PBEsol on HSE06 geometries gives the Ge–vacancy pair in Si-I (charge -1, spin 3/2, about C3v symmetry, nucleus: Si with 3 Si at 2.36 to 2.37 Å, with the most spin, mean of 3 alike) (remark: the ground state is unsure) an atomic spin population (Voronoi partitioning) of 0.363 electrons. r²SCAN on HSE06 geometries gives a complex of a N vacancy and Si on the N site in beta-Si$_{3}$N$_{4}$ (charge +1, spin 1/2, on the N site with 3 Si at a mean 1.73 Å and the N site with 3 Si at a mean 1.74 Å, about C1 symmetry, nucleus: Si with 3 N at 1.73 Å, with the most spin) an atomic spin population (Voronoi partitioning) of 0.286 electrons. PBEsol on HSE06 geometries predicts that a complex of an O self-interstitial and H in an interstitial position in o-HfO$_{2}$ in Pca2$_{1}$, No. 29 (charge 0, spin 1/2, about C1 symmetry, nucleus: Hf with 8 O at 2.09 to 2.58 Å, 2.12 Å from the atom with the most spin) (remark: this charge is never the stable one; the electron may be partly the host's own) has an atomic spin population (Voronoi partitioning) of 0.001 electrons. r²SCAN on HSE06 geometries predicts that O on C's site next to O on C's site in 4H-SiC in P63mc (4H polytype, charge +1, spin 1/2, on the hexagonal site of C and the hexagonal site of C, about C1 symmetry, nucleus: Si with 3 C at 1.86 to 1.93 Å and 1 Si at 2.36 Å, 3.25 Å from the atom with the most spin) (remark: this charge is never the stable one) has an atomic spin population (Voronoi partitioning) of 0.036 electrons.